- Pt-Cu compound Pt2Cu (space group Cmcm, No. 63): r2SCAN 5d orbital population per Pt atom (occupied states) 9.0, normalized first moment of the occupied Pt 5d projected density of states about EF -3.23 eV, 3d orbital population per Cu atom (occupied states) 9.7, normalized first moment of the occupied Cu 3d projected density of states about EF -2.30 eV
- V-Cr-Pt compound VCr2Pt9 (space group P4/mmm, No. 123): r2SCAN vanadium 3d density of states at the Fermi energy per eV per vanadium atom 1.66, chromium 3d density of states at the Fermi energy per eV per chromium atom 1.37, platinum 5d density of states at the Fermi energy per eV per platinum atom 1.02
- Mn-Fe-Ga compound MnFe4Ga (space group P-1, No. 2): r2SCAN nearest-neighbour Fe–Fe distance 2.40 angstrom, distance between the nearest iron and gallium atoms 2.50 angstrom, distance between the nearest manganese and iron atoms 2.53 angstrom
- Ba3Pd4Si4 (barium palladium silicide) (space group Immm, No. 71): r2SCAN lightness (L*) 78, redness (a*) -2, b* 18, C* (CIELAB color) 18